Computed values

Within r2SCAN with HSE06 band edges, aluminum replacing germanium (Al(Ge)) in tetragonal Cu2CdGeSe4 (Δμ at the growth limit of lowest defect ΔH_f) is found to have a formation energy (charge 0, Fermi level at VBM) of 0.86 eV and a formation energy (charge -1, Fermi level at VBM) of 0.92 eV.